According to r2SCAN meta-GGA, calcium nickel ruthenium phosphide (Ca2Ni3RuP4) [#115] has a ρ × λ (worst axis) of 58.5 ×10⁻¹⁶ Ω m².
At the r2SCAN meta-GGA level, Li2Mg2PdCuSn2 [#115] shows a ρ × λ (worst axis) of 23.8 ×10⁻¹⁶ Ω m².
According to r2SCAN meta-GGA, Ti5CuBi3 intermetallic [#193] has a ρ × λ (worst axis) of 32.2 ×10⁻¹⁶ Ω m².
According to r2SCAN meta-GGA, SrZnIn intermetallic [#187] has a ρ × λ (worst axis) of 27.6 ×10⁻¹⁶ Ω m².
According to r2SCAN meta-GGA, V8Ga2C3N3 [#164] has a ρ × λ (worst axis) of 307 ×10⁻¹⁶ Ω m².
At the r2SCAN meta-GGA level, scandium iron rhodium silicide (ScFeRhSi2) [#119] shows a ρ × λ (worst axis) of 22.4 ×10⁻¹⁶ Ω m².
At the r2SCAN meta-GGA level, Hf3CSe3 [P21/m] shows a ρ × λ (worst axis) of 363 ×10⁻¹⁶ Ω m².
At the r2SCAN+rVV10 level, barium bismuth arsenide (BaBi2As2) [#166] shows a ρ × λ (worst axis) of 148 ×10⁻¹⁶ Ω m².
According to r2SCAN meta-GGA, VAu5 [Cmmm] has a ρ × λ (worst axis) of 35.7 ×10⁻¹⁶ Ω m².
According to r2SCAN meta-GGA, neodymium iridium boride (NdIr2B2) [#70] has a ρ × λ (worst axis) of 22.2 ×10⁻¹⁶ Ω m².
According to r2SCAN meta-GGA, Rh4Ge3Si [#6] has a ρ × λ (worst axis) of 43.1 ×10⁻¹⁶ Ω m².
According to r2SCAN meta-GGA, LaScCu10 [Pmmm] has a ρ × λ (worst axis) of 16.9 ×10⁻¹⁶ Ω m².